First-principles data

Compound & Symmetry & System & Functional & Remark & Result \\
\hline
HfO2 (polar orthorhombic Pca2₁) doped with Ba on 3.12% of the cation sublattice and charge-balanced by vacancies on 1.56% of O sites & - & (111) film at -2% biaxial strain, one quasi-random Hf31BaO63 cell, single domain, axis 1 the long one and 3 along the polarization as counted from fluorite & r2SCAN+rVV10 & not checked against measurements & elastic constant C44 98 GPa; elastic constant C55 102 GPa; elastic constant C66 136 GPa \\
α-Ti & #194 & Ta on a lattice site & r²SCAN & the same calculation in PBEsol missed its lab check & relaxation volume 1.1 Å3; formation energy sensitivity to equibiaxial tensile strain in the (001) plane, ∂E_form/∂ε 5 meV/%; strain derivative of the defect formation energy under uniaxial tension along [100] 2 meV/% \\